First-principles data

monoclinic Ra3TcO6 (space group No. 12) | r2SCAN | mean Ra Bader volume: 27.2 Å^3 | mean Tc Bader volume: 9.0 Å^3 | mean O Bader volume: 14.7 Å^3
monoclinic C10H22N2O (space group No. 15) | r2SCAN+rVV10 | mean C Bader volume: 7.7 Å^3 | mean H Bader volume: 6.1 Å^3 | mean O Bader volume: 21.0 Å^3 | mean N Bader volume: 11.6 Å^3
monoclinic Y2Cr4Al3C3 (space group No. 15) | r2SCAN | mean Y Bader volume: 14.0 Å^3 | mean Cr Bader volume: 11.4 Å^3 | mean Al Bader volume: 18.9 Å^3 | mean C Bader volume: 11.8 Å^3
orthorhombic NbVMo (space group No. 74) | r2SCAN | mean Nb Bader volume: 16.4 Å^3 | mean V Bader volume: 12.5 Å^3 | mean Mo Bader volume: 19.4 Å^3
tetragonal LaHfNbIr2 (space group No. 119) | r2SCAN | mean La Bader volume: 22.4 Å^3 | mean Hf Bader volume: 14.6 Å^3 | mean Nb Bader volume: 16.0 Å^3 | mean Ir Bader volume: 28.0 Å^3
tetragonal AlSnSe2 (space group No. 140) | r2SCAN+rVV10 | mean Al Bader volume: 6.4 Å^3 | mean Sn Bader volume: 27.8 Å^3 | mean Se Bader volume: 35.0 Å^3
SrPtBi (space group P-6m2) | r2SCAN+rVV10 | mean Sr Bader volume: 19.3 Å^3 | mean Pt Bader volume: 31.3 Å^3 | mean Bi Bader volume: 31.9 Å^3
monoclinic Ba8InSn2 (space group No. 12) | r2SCAN | mean Ba Bader volume: 39.8 Å^3 | mean In Bader volume: 71.6 Å^3 | mean Sn Bader volume: 64.8 Å^3
rhombohedral BaSr2Pt9 (space group No. 166) | r2SCAN | mean Ba Bader volume: 22.0 Å^3 | mean Sr Bader volume: 16.6 Å^3 | mean Pt Bader volume: 20.0 Å^3
tetragonal Ag2ZrF6 (space group No. 136) | r2SCAN | mean Ag Bader volume: 21.0 Å^3 | mean Zr Bader volume: 9.9 Å^3 | mean F Bader volume: 16.2 Å^3
CaInNbO5 (space group C2/c) | r2SCAN | mean Ca Bader volume: 13.2 Å^3 | mean In Bader volume: 15.4 Å^3 | mean Nb Bader volume: 8.9 Å^3 | mean O Bader volume: 16.6 Å^3
Ca3Sc2Si3O12 garnet | r2SCAN | mean Ca Bader volume: 11.3 Å^3 | mean Sc Bader volume: 8.1 Å^3 | mean Si Bader volume: 2.9 Å^3 | mean O Bader volume: 14.2 Å^3